Computed values

[MS2] Ti3Pt (Pm-3n), +2% biaxial strain in the (111) plane: density of states within about 0.2 eV of the Fermi energy = 1.196 states/eV per atom
[r²SCAN+D3(BJ)-ATM] tetragonal PdLaGeC (P4/nmm): density of states within about 0.2 eV of the Fermi energy = 0.368 states/eV per atom
[DFT-PBEsol] rhombohedral GaZn2Ag (R3m), shear strain of +3.38% between the [1-100] and [11-20] directions: density of states within about 0.2 eV of the Fermi energy = 0.275 states/eV per atom, avg. Fermi velocity vF = 9.936 10⁵ m/s, strain energy = 0.870 meV/atom, shear stress component = 0.603 GPa
[optB88-vdW] tetragonal Au3BaSi (I4mm): density of states within about 0.2 eV of the Fermi energy = 0.426 states/eV per atom
[GAM] monoclinic MoTiGe4 (C2/m), using the VMoGe4 cell parameters: density of states within about 0.2 eV of the Fermi energy = 0.317 states/eV per atom
[DFT-HSE06] cubic SnAu4In3 (Im-3m): density of states within about 0.2 eV of the Fermi energy = 0.342 states/eV per atom
[DFT (LDA)] Zr2PtSi2 (Immm): density of states within about 0.2 eV of the Fermi energy = 0.546 states/eV per atom
[DFT-r2SCAN] hexagonal Co2Ru3Ta (P-6m2): density of states within about 0.2 eV of the Fermi energy = 1.068 states/eV per atom, spin polarization near the Fermi level = 1.13 %, highest spin magnetic moment among all atomic sites = 1.823 Bohr magnetons
[PBEsol+SOC] D022 TaAl3 (I4/mmm): density of states within about 0.2 eV of the Fermi energy = 0.165 states/eV per atom, avg. Fermi velocity vF = 3.144 10⁵ m/s
[DFT (LDA)] CuAsSe (P-3m1): density of states within about 0.2 eV of the Fermi energy = 0.298 states/eV per atom
[revTPSS] NbN (Cm), on the lattice of WN: density of states within about 0.2 eV of the Fermi energy = 0.283 states/eV per atom, avg. Fermi velocity vF = 3.337 10⁵ m/s
[optB88-vdW] hexagonal Ti5Cd (P-6m2), under 10 GPa pressure: density of states within about 0.2 eV of the Fermi energy = 0.937 states/eV per atom
[MS1] cubic Ru2Si (Fm-3m), under 8 GPa pressure: density of states within about 0.2 eV of the Fermi energy = 1.042 states/eV per atom, avg. Fermi velocity vF = 5.269 10⁵ m/s
[DFT-r2SCAN] Zn5AuCu2 (I4/mmm): density of states within about 0.2 eV of the Fermi energy = 0.223 states/eV per atom
[HISS+SOC] monoclinic WTaSe3S (Pm), ε_biax = -1.5% in the (001) plane: density of states within about 0.2 eV of the Fermi energy = 0.346 states/eV per atom
[DFT-PBEsol] monoclinic Ni2Cu3 (C2/m), using the Mo3Ni2 cell parameters: density of states within about 0.2 eV of the Fermi energy = 1.183 states/eV per atom
[DFT (LDA)] monoclinic TaVGe4 (C2/m), under 10 GPa pressure: density of states within about 0.2 eV of the Fermi energy = 0.325 states/eV per atom
[OFR2] orthorhombic Y4P3Sb (Cmmm): density of states within about 0.2 eV of the Fermi energy = 0.105 states/eV per atom
[vdW-DF-cx] Hf2Ti2GeSi (P4mm): density of states within about 0.2 eV of the Fermi energy = 0.810 states/eV per atom
[rSCAN] tetragonal NbW2Ta3 (P4/mmm): density of states within about 0.2 eV of the Fermi energy = 0.940 states/eV per atom
[r²SCAN+SOC] tetragonal ZrGeSb (P4/nmm): density of states within about 0.2 eV of the Fermi energy = 0.329 states/eV per atom
[mBEEF] rhombohedral IrMn3Sc2 (R-3m): density of states within about 0.2 eV of the Fermi energy = 0.706 states/eV per atom, spin polarization near the Fermi level = 2.97 %, highest spin magnetic moment among all atomic sites = 1.698 Bohr magnetons
[rev-vdW-DF2] tetragonal Cu2IrHf (P4/mmm), using the HfIrRh2 cell parameters: density of states within about 0.2 eV of the Fermi energy = 0.736 states/eV per atom, avg. Fermi velocity vF = 3.472 10⁵ m/s
[DFT (LDA)] orthorhombic Ir3Pt (Cmmm): density of states within about 0.2 eV of the Fermi energy = 1.173 states/eV per atom, avg. Fermi velocity vF = 4.694 10⁵ m/s
[DFT-HSE06] AlB2-type HfB2 (P6/mmm), -3% uniaxial strain along [11-20]: density of states within about 0.2 eV of the Fermi energy = 0.083 states/eV per atom, strain energy = 17.79 meV/atom, uniaxial tensile stress (negative in compression) = -19.74 GPa
[DFT-r2SCAN] monoclinic GaNb5 (P2/m), under uniaxial strain of +0.75% in the [100] direction: density of states within about 0.2 eV of the Fermi energy = 0.834 states/eV per atom
[DFT-PBEsol] tetragonal Al2IrV (P4/mmm): density of states within about 0.2 eV of the Fermi energy = 0.772 states/eV per atom, avg. Fermi velocity vF = 3.596 10⁵ m/s, arithmetic mean of the Voigt and Reuss shear moduli = 74.50 GPa, polycrystalline Young's modulus (Hill) = 198.1 GPa, C11 = 290.6 GPa, C12 = 140.7 GPa
[WC] hexagonal SnHfScN (P63mc): density of states within about 0.2 eV of the Fermi energy = 0.403 states/eV per atom
[DFT (LDA)] PdSe (P42/mmc), at 3 GPa: density of states within about 0.2 eV of the Fermi energy = 0.285 states/eV per atom, avg. Fermi velocity vF = 2.910 10⁵ m/s
[r²SCAN+SOC] tetragonal RuW4 (I4/mmm): density of states within about 0.2 eV of the Fermi energy = 1.085 states/eV per atom
[DFT-PBEsol] BaCd3S4 (P4/mmm), at 2 GPa: density of states within about 0.2 eV of the Fermi energy = 0.202 states/eV per atom
[PBEsol+SOC] tetragonal SnPt2Rh (P4/mmm): density of states within about 0.2 eV of the Fermi energy = 0.620 states/eV per atom